1. Bi-doped Ge (Fd-3m, 2.0×10²⁰ cm⁻³, 0.463 at.% substitutional Bi), periodic dopants in the neutral charge state, undoped r2SCAN lattice vectors, spin-orbit effects omitted, bottom of the conduction band taken at L: DFT (r2SCAN) (remark: not checked against measurements) band velocity renormalization v/v_undoped at the Fermi surface (corrected for Brillouin-zone folding) 0.98, band-unfolding weight on the Fermi surface 94 %, Bi contribution to the band at the Fermi level 2.0 %, wavefunction weight of the undoped band on the replaced atom at kF 0.5 %
2. Si3Ge (P-4m2) with Sb on 4.17% of the Si sites (1.5×10²¹ cm⁻³), ordered alloy, periodic array of neutral dopants, site beside 2 Si and 2 Ge, at the undoped r2SCAN lattice, site symmetry mm2, no spin-orbit coupling: LAK on r²SCAN geometries (remark: not checked against measurements; another form is close in energy, and other methods may prefer it) band velocity renormalization v/v_undoped at the Fermi surface (corrected for Brillouin-zone folding) 0.99, band-unfolding weight on the Fermi surface 96 %, Sb contribution to the band at the Fermi level 8.6 %, wavefunction weight of the undoped band on the replaced atom at kF 3.0 %
3. Te-doped GaN (P63mc, 2.08% of N sites substituted, 9.2×10²⁰ cm⁻³), neutral dopants on a regular lattice, r2SCAN cell of the dopant-free crystal, SOC off: DFT (r2SCAN) (remark: not checked against measurements) band velocity renormalization v/v_undoped at the Fermi surface (corrected for Brillouin-zone folding) 0.97, band-unfolding weight on the Fermi surface 88 %, Te contribution to the band at the Fermi level 0.6 %, wavefunction weight of the undoped band on the replaced atom at kF 1.4 %
4. 3C-SiC:P (F-43m, 1.56% of Si sites, [P] = 7.6×10²⁰ cm⁻³), neutral dopants on a regular lattice, r2SCAN cell of the dopant-free crystal, SOC off: DFT (r2SCAN) (remark: not checked against measurements) band velocity renormalization v/v_undoped at the Fermi surface (corrected for Brillouin-zone folding) 0.99, band-unfolding weight on the Fermi surface 99 %, P contribution to the band at the Fermi level 3.0 %, wavefunction weight of the undoped band on the replaced atom at kF 1.1 %
5. InP (F-43m) with Mg on 3.12% of the In sites (6.1×10²⁰ cm⁻³), periodic array of neutral dopants, at the undoped r2SCAN+rVV10 lattice, no spin-orbit coupling: LAK on r²SCAN geometries (remark: not checked against measurements) band velocity renormalization v/v_undoped at the Fermi surface (corrected for Brillouin-zone folding) 0.97, band-unfolding weight on the Fermi surface 98 %, Mg contribution to the band at the Fermi level 0.3 %, wavefunction weight of the undoped band on the replaced atom at kF 0.8 %
6. InAs (F-43m) with Zn on 6.25% of the In sites (1.1×10²¹ cm⁻³), periodic array of neutral dopants, at the undoped r2SCAN+rVV10 lattice, no spin-orbit coupling: HSE06 on r²SCAN geometries (remark: not checked against measurements) band velocity renormalization v/v_undoped at the Fermi surface (corrected for Brillouin-zone folding) 1, band-unfolding weight on the Fermi surface 96 %, Zn contribution to the band at the Fermi level 2.5 %, wavefunction weight of the undoped band on the replaced atom at kF 1.7 %
7. F-43m InAs containing 5.6×10²⁰ cm⁻³ of Be_In defects (3.12% of In sites), neutral dopant repeated periodically, cell clamped at the dopant-free r2SCAN+rVV10 lattice, SO coupling ignored: HSE06 on r²SCAN geometries (remark: not checked against measurements) band velocity renormalization v/v_undoped at the Fermi surface (corrected for Brillouin-zone folding) 0.98, band-unfolding weight on the Fermi surface 98 %, Be contribution to the band at the Fermi level 0.4 %, wavefunction weight of the undoped band on the replaced atom at kF 0.8 %
8. heavily Sb-doped 4H-SiC (P6_3mc) with 6.25% substitution on the Si sublattice (3.0×10²¹ cm⁻³), ordered array of neutral impurities on quasi-cubic (k) sites, 4 nearest-neighbor C, pure host's r2SCAN lattice, local symmetry 3m, spin-orbit coupling neglected: DFT (r2SCAN) (remark: not checked against measurements; another form is close in energy, and other methods may prefer it) band velocity renormalization v/v_undoped at the Fermi surface (corrected for Brillouin-zone folding) 0.98, band-unfolding weight on the Fermi surface 94 %, Sb contribution to the band at the Fermi level 20 %, wavefunction weight of the undoped band on the replaced atom at kF 4.5 %